When adsorbed N* on the (111) facet of Ir (Fm-3m) (hcp-hollow adsorption of N at a close-packed step (type B, triangular microfacet), binding to 1 Ir in the edge row and 2 in the terrace, N–N spacing 8.1 Å along the step, unreconstructed vicinal (332) with 12.5 Å terraces) is calculated with GGA-PBEsol (remark: not checked against measurements; on a coarse k-mesh; may be a saddle), the energy relative to the most stable step site is 0.57 eV.